First-principles data

At the r2SCAN+U, harmonic level, O5TaV in P2_1/c, monoclinic (element: V) shows a root-mean-square displacement of V along one axis at 298 K by r2SCAN+U of 0.071 Å.